Task: estimate the PBEsol result for AuBi3O6 (space group P2/m) (remark: doubtful: two programs disagree under PBEsol).
Answer: electron effective mass 1.11 m_e

Task: estimate the WC result for ordered Sr0.8Ca0.2S (space group I4/mmm, tetragonal) (remark: doubtful).
Answer: electron effective mass 0.38 m_e

Q: What does r2SCAN give for KNa2TlCl4 (space group P2/m)?
A: The electron effective mass is 0.79 m_e.

Task: estimate the LDA result for VSc2PO8 (space group I-4m2, tetragonal).
Answer: electron effective mass 1.50 m_e

Q: What does PBEsol+SOC give for CdMg3O4 (space group P-4m2)?
A: The electron effective mass is 0.31 m_e.

Task: estimate the PBEsol result for CsLaPbF6 (cesium lanthanum lead fluoride) (space group P3, trigonal) (remark: doubtful).
Answer: electron effective mass 1.57 m_e

Task: estimate the PBEsol result for KRhSe2 (space group R3m).
Answer: electron effective mass 0.31 m_e

Q: What does LDA give for Ba2LuVO6 (barium lutetium vanadium oxide) (space group Fm-3m, cubic)?
A: The electron effective mass is 0.79 m_e.

Task: estimate the r2SCAN+D3(BJ) result for LiH4WNS4 (space group I-4, tetragonal).
Answer: electron effective mass 0.90 m_e

Q: What does PBEsol give for Ca2LaTaO6 (calcium lanthanum tantalum oxide) (space group R-3, rhombohedral)?
A: The electron effective mass is 0.76 m_e.

Task: estimate the r2SCAN result for GaAlS3 (gallium aluminum sulfide) (space group R32, rhombohedral).
Answer: electron effective mass 0.49 m_e

Task: estimate the PBEsol result for Zn2HgCdSe3Te (space group P1, triclinic).
Answer: electron effective mass 0.04 m_e

Task: estimate the HSE06 result for Be2Si2PSb3 (space group C2, monoclinic).
Answer: electron effective mass 0.44 m_e

Q: What does mBEEF give for Rb2Cs2OBr2 (space group I4/mmm, tetragonal)?
A: The electron effective mass is 0.45 m_e.

Task: estimate the rev-vdW-DF2 result for Ba4Si2Se3S5 (space group P1, triclinic).
Answer: electron effective mass 0.60 m_e

Q: What does LDA give for KAlS2 (potassium aluminum sulfide) (space group I-42d, tetragonal)?
A: The electron effective mass is 0.30 m_e.